Simulation summary

Mn12 Tm1 (101) [I-4m2], Mn termination above 2 Mn | r2SCAN | electron work function 4.1 eV
rock-salt SnP [Fm-3m], (100) surface, ending in SnP over SnP | r2SCAN | electron work function 4.3 eV
tetragonal Sr2ZnMoO6 (101), a half layer of Zn termination above O, from the bulk band edges | HSE06 | electron affinity χ 2.4 eV
As1 Be2 P3 Sn2 (11-1) [C2], As termination above BeSn, from the bulk band edges | r2SCAN | electron affinity χ 4.1 eV
Ag1 Al1 Cd2 Te4 [I-42m], missing silver atom | HSE06 | (0/1-) charge transition level above the VBM 0.06 eV | (0/1-) charge transition level below the CBM 1.77 eV
4H-carborundum, scandium-boron pair (Sc_Si–B_Si) | r2SCAN | (0/1-) charge transition level above the VBM 0.27 eV | (1-/2-) charge transition level above the VBM 1.16 eV
Ba3 C3 Ir1 N3 (0001) [P63/m], Ba3 C3 Ir1 N3 termination above Ba3 C3 Ir1 N3 | r2SCAN | Ba surface-atom displacement along the outward normal, referenced to the slab center -0.10 angstrom | Ir surface-atom displacement along the outward normal, referenced to the slab center -0.18 angstrom | C surface-atom displacement along the outward normal, referenced to the slab center 0.01 angstrom | N surface-atom displacement along the outward normal, referenced to the slab center -0.01 angstrom
Ac1 Ag1 Ca1 Te3 [P21/m], lithium substituting for calcium | r2SCAN+rVV10 with HSE06 band edges | (0/1-) charge transition level above the VBM 0.04 eV | (0/1-) charge transition level below the CBM 1.44 eV